Simulation summary

We ran HSE06 on a tantalum interstitial in 4H-silicon carbide [P6$_{3}$mc] (net spin 1 μB at charge 0 and 0 μB at charge -1) (remark: such energies were too low in their lab check) and found that its vertical absorption energy for exciting an electron from the defect at charge -1 to the conduction band is 0.79 eV, its photon energy of vertical emission on hole capture at charge -1, if radiative is 2.35 eV and its vertical hole photoionization energy of the defect in charge state 0 is 3.11 eV.
When a tungsten dopant on a zirconium site in monoclinic zirconium dioxide [P2$_{1}$/c] (net spin 2 μB at charge 0 and 3 μB at charge -1) is calculated with DD-r²SCAN (remark: such values missed their lab check), the vertical absorption energy for exciting an electron from the defect at charge -1 to the conduction band is 2.22 eV.
We ran HSE06 on a rhodium interstitial in β-silicon nitride (net spin 0 μB at charge -1 and 1 μB at charge -2) (remark: one charge is never the lowest (negative U); such energies were too low in their lab check) and found that its vertical absorption energy for exciting an electron from the defect at charge -2 to the conduction band is 1.21 eV and its photon energy of vertical emission on hole capture at charge -2, if radiative is 4.56 eV.
We ran HSE06 on an iridium dopant on a hafnium site in monoclinic hafnia (net spin 0 μB at charge -1 and 1 μB at charge -2) (remark: a lower electronic state was found; one charge is never the lowest (negative U); such energies were too low in their lab check) and found that its vertical absorption energy for exciting an electron from the defect at charge -2 to the conduction band is 4.16 eV.
We ran HSE06 on an iridium dopant on a silicon site in quartz (silicon dioxide) [P3$_{2}$21] (net spin 2 μB at charge -3 and 1 μB at charge -4) (remark: the spin is unsure; an unsure charge correction; such energies were too low in their lab check) and found that its vertical absorption energy for exciting an electron from the defect at charge -4 to the conduction band is 1.37 eV and its photon energy of vertical emission on hole capture at charge -4, if radiative is 6.45 eV.
When an arsenic dopant on an oxygen site in beta-gallium(III) oxide (on the O site with 4 Ga neighbours at a mean 2.01 Å, net spin 0 μB at charge +5 and 1 μB at charge +4) is calculated with HSE06 (remark: it has rearranged away from the named sites; the same atoms are lower as another defect; one charge is never the lowest (negative U); an unsure charge correction; such energies were too low in their lab check), the vertical absorption energy for exciting an electron from the defect at charge +4 to the conduction band is 3.73 eV.
When platinum at a substitutional site in diamond cubic silicon (net spin 0 μB at charge 0 and 1 μB at charge -1) is calculated with r2SCAN (remark: the spin is unsure; such energies were too low in their lab check), the vertical absorption energy for exciting an electron from the defect at charge -1 to the conduction band is 0.21 eV and the photon energy of vertical emission on hole capture at charge -1, if radiative is 0.56 eV.
When an oxygen vacancy defect in hexagonal lanthana [P-3m1] (on the O site with 4 La neighbours at a mean 2.39 Å, net spin 1 μB at charge -1 and 2 μB at charge -2, in a metastable form at charge -1) is calculated with HSE06 (remark: one charge is never the lowest (negative U); the spin is unsure; such energies were too low in their lab check), the vertical absorption energy for exciting an electron from the defect at charge -2 to the conduction band is 1.21 eV.